compound & case & functional & remark & result \\
\hline
polar orthorhombic (Pca21) HfO$_{2}$ with Ga on 12.5% of the cation sites and Ta on 12.5% of the cation sites & zero stress, one Hf$_{24}$Ga$_{4}$Ta$_{4}$O$_{64}$ special quasirandom structure (SQS) & PBEsol & - & mean static permittivity (at fixed strain) 25.0; static permittivity along the long axis a (at fixed strain) 20.5; static permittivity along b (at fixed strain) 28.1; static permittivity along the polar axis c (at fixed strain) 26.4 \\
HfO$_{2}$:Ti (12.5 cat%) in the monoclinic P21/c phase & -2% biaxial strain relative to the polar phase's (001) plane, lowest-energy orientation for this phase, one Hf$_{28}$Ti$_{4}$O$_{64}$ SQS cell & PBEsol & not checked against measurements & mean static permittivity (at fixed strain) 19.5; static permittivity normal to the film (at fixed strain, with its long axis along the film's normal and its twofold axis in the film's plane) 16.1; mean optical permittivity 5.29; lowest principal static permittivity (at fixed strain) 15.6; middle principal static permittivity (at fixed strain) 21.1; highest principal static permittivity (at fixed strain) 21.9 \\
Sc-doped tetragonal (P42/nmc) Hf$_{0.5}$Zr$_{0.5}$O$_{2}$ with Sc on 6.25% of cation sites and compensating vacancies on 1.56% of O sites & -3% biaxial strain relative to the polar phase's (001) plane, lowest-energy orientation for this phase, one Hf$_{15}$Zr$_{15}$Sc$_{2}$O$_{63}$ SQS cell & r2SCAN & the same calculation in r2SCAN+rVV10 missed its lab check & mean static permittivity (at fixed strain) 48.6; static permittivity normal to the film (at fixed strain, with its fourfold axis along the film's normal) 18.3; lowest principal static permittivity (at fixed strain) 18.3; middle principal static permittivity (at fixed strain) 54.2; highest principal static permittivity (at fixed strain) 73.5 \\
ZrO$_{2}$ with the monoclinic P21/c structure, Gd acceptors on 6.25% of the cation sublattice, O-site vacancies (1.56%) providing charge compensation & +1% biaxial strain relative to the polar phase's (001) plane, lowest-energy orientation for this phase, one Zr$_{30}$Gd$_{2}$O$_{63}$ SQS cell & PBEsol & not checked against measurements & mean static permittivity (at fixed strain) 20.9; static permittivity normal to the film (at fixed strain, with its long axis along the film's normal and its twofold axis in the film's plane) 17.6; mean optical permittivity 5.23; lowest principal static permittivity (at fixed strain) 17.3; middle principal static permittivity (at fixed strain) 22.3; highest principal static permittivity (at fixed strain) 23.2 \\